Calculated properties

## Tl2GeTe5 (I4/mcm)
r2SCAN+rVV10 results
D_calc: 7.12 g/cm³
energy relative to competing phases: 12 meV/atom
cohesive energy per atom: 2.82 eV/atom
experiment: Tl2GeTe5 (tetragonal, P4/mbm): density = 7.34 g/cm³ (X-ray density)

## Li2Zr3N4 (lithium zirconium nitride) (P-3m1, No. 164)
r2SCAN, from the optical spectrum results
plasma frequency ω_p of the free electrons: 2.14 eV

## CoAlB2O6(20-1) surface (P2_1/c, No. 14), NSP calculation
r²SCAN results
surface energy σ: 1.57 J/m²

## B2 RuTi, spin-orbit: if heavy
r²SCAN results
minimum over directions of the phonon-limited resistivity ρ at 300 K (r2SCAN, with SOC correction if any): 5.27 micro-ohm cm
r2SCAN electrical resistivity anisotropy ratio (max/min, including any SOC correction): 1.00
phonon-limited resistivity at 77 K from the Ziman formula (r2SCAN, including any spin-orbit correction): 0.47 micro-ohm cm
(1/ρ)(dρ/dT) of the phonon-limited resistivity at 300 K in r2SCAN with any SOC correction: 0.398 % per K
Drude relaxation time at 300 K: 41.6 fs
plasma energy ħω_p (r2SCAN): 4.73 eV

## Cs3Rh2Cl9 (P63/mmc)
a photodiode's simulation (drift-diffusion, with HSE06's gap and AMSET on r2SCAN's bands) results
remark: for evenly absorbed light, since the calculation absorbs none
photodiode 3 dB bandwidth: 0.09 GHz
saturation photocurrent density: 22.4 A/cm²

## wolframite-type TaScO4(11-1) surface
r²SCAN results
surface energy σ: 1.15 J/m²

## Ta2NbRh intermetallic (Fm-3m, No. 225), (111) surface plane
r²SCAN results
surface energy σ: 2.93 J/m²

## MgRh2TiO6 (magnesium rhodium titanium oxide) (R3, No. 146), temperature: 300
r2SCAN+U results
lattice thermal conductivity along the c axis at 300 K (BTE, r2SCAN+U): 22.15 W/m·K
κ_lat/α_linear (300 K, r2SCAN+U): 3.66 MW/m

## Sc2Au3Sb3 (scandium gold antimonide) (Imm2, No. 44), temperature: 300, bands: hse06, carriers: holes, doping: 19
strained cells' stresses (r2SCAN) results
input longitudinal modulus for the AMSET calculation: 128 GPa

## NbF3 (niobium fluoride) (Pm-3m, No. 221)
r²SCAN results
formation energy from the elements: -2.95 eV/atom

## LaP (lanthanum phosphide) (P6_3/mmc, No. 194)
r²SCAN results
calculated energy band gap: 0.29 eV

## CsSrBi intermetallic (P4/nmm, No. 129), temperature: 300, mass of: Cs, mass: 39.1
Boltzmann equation in r2SCAN, with Cs's mass set to 39.1 results
share of κ_lat due to interband phonon tunnelling at 300 K (r2SCAN, Boltzmann equation, mass substitution on one element): 5.40 %
relative weight of four-phonon processes in the scattering of heat-conducting phonons at 300 K after changing the mass of one atomic species (r2SCAN Boltzmann transport): 14.0 %
Λ_50 at 300 K (phonon BTE, r2SCAN, mass of one element changed): 20.7 nm
BTE-calculated LTC along the a axis at 300 K using r2SCAN with one element assigned a different mass: 1.13 W/m·K
κ_l,b (300 K, BTE, r2SCAN, mass substitution on one element): 1.13 W/m·K
c-axis lattice thermal conductivity at 300 K from the Boltzmann transport equation in r2SCAN with the atomic mass of one element altered: 0.56 W/m·K